Computed values

| Crystal | Space group | Method | Remark | E$_{form}$ [eV per atom] | lab value |
|---|---|---|---|---|---|
| Ti2Ge3C5 | P3m1 | WC | doubtful: it includes the strain energy of another functional's geometry | 0.2 | - |
| MgHg2Zn4O7 | R3m | DFT-LDA | doubtful: it includes the strain energy of another functional's geometry | -1.4 | - |
| LaWF$_{6}$ | Fm-3m, No. 225 | HSE | - | -2.8 | - |
| Au2CdSnTe4 | I-42m | GGA-PBEsol | - | -0.1 | - |
| RhNiAg$_{4}$ | Pmmm, No. 47 | BLYP | doubtful: it includes the strain energy of another functional's geometry | 0.3 | - |
| Ni$_{4}$CuAgAl$_{2}$ | Cmmm, No. 65 | r²SCAN | - | -0.3 | - |
| GaAl2BP4 | Amm2 | DFT-LDA | - | -0.4 | - |
| PdAlSb | F-43m, No. 216 | HSE | - | -0.6 | - |
| NaLiTa$_{2}$S$_{4}$ | P-3m1, No. 164 | r²SCAN | - | -1.4 | - |
| La$_{4}$RuIr | Cmmm, No. 65 | GGA-PBEsol | - | -0.3 | - |
| K$_{3}$RbAu$_{2}$Sb$_{2}$ | Pm, No. 6 | DFT-LDA | doubtful: it includes the strain energy of another functional's geometry | -0.5 | - |
| Ta2IrCo5 | Amm2 | r2SCAN+rVV10 | - | -0.2 | - |
| TiMo$_{3}$CN$_{3}$ | Pm-3m, No. 221 | SevenNet-l3i5 (machine-learned potential) | - | -0.5 | - |
| Co$_{2}$CrTe$_{4}$ | P-42m, No. 111 | BEEF-vdW | not the ground state; doubtful | 0.0 | - |
| GaP | P6$_{3}$/mmc, No. 194 | PET-OMAD-S (machine-learned potential) | - | 0.0 | GaP (sphalerite, F-43m): formation enthalpy -24.8 kcal/mol, or -0.538 eV/atom (298 K, from cell with red phosphorus, emf) |
| InGaBAlP$_{4}$ | Pm, No. 6 | HSE | - | -0.3 | - |
| Mo$_{4}$S$_{3}$Se$_{2}$Te$_{3}$ | P3m1, No. 156 | optB88-vdW | - | -0.6 | - |
| ScHfRuNi | F-43m, No. 216 | DFT-LDA | - | -0.6 | - |
| Be$_{2}$Cd$_{2}$HgS$_{5}$ | R3m, No. 160 | r²SCAN | - | -0.7 | - |
| NbMo$_{3}$S$_{2}$Se$_{6}$ | P3m1, No. 156 | r2SCAN+D3(BJ)+SOC | - | -0.9 | - |
| Pt3Ag2Cu | P-3m1 | OFR2 | doubtful: it includes the strain energy of another functional's geometry | -0.1 | - |
| AgCuAsO$_{4}$ | I-4, No. 82 | HSE | doubtful: it relaxed to a cell whose proportions differ from the given one's by over 8% | -0.9 | - |
| Co2PtNiAlSi | I212121 | HSE | - | -0.1 | - |
| LiScSeTe | P3m1, No. 156 | PET-MAD-S 1.6 (machine-learned potential) | - | -1.6 | - |
| Sr2Li2AsPO8 | Amm2 | r²SCAN | - | -2.5 | - |
| Zr$_{3}$Pt$_{2}$RhZn$_{3}$ | P-62m, No. 189 | r²SCAN | - | -0.8 | - |
| Ti$_{4}$ZnC$_{2}$S | P-6m2, No. 187 | GGA-PBEsol | - | -1.0 | - |
| Cs$_{2}$BiOF$_{5}$ | I4mm, No. 107 | SevenNet-l3i5 (machine-learned potential) | - | -2.2 | - |
| La$_{3}$AlS | Pm-3m, No. 221 | r²SCAN | - | -0.9 | - |
| CaMgIn$_{2}$ | Fm-3m, No. 225 | optPBE-vdW | - | -0.3 | - |
| In6GaSbAs6 | R3m | DFT-LDA | doubtful: it includes the strain energy of another functional's geometry | -0.2 | - |
| HfTi$_{3}$Si$_{2}$C$_{6}$ | P3m1, No. 156 | HSE | - | -0.2 | - |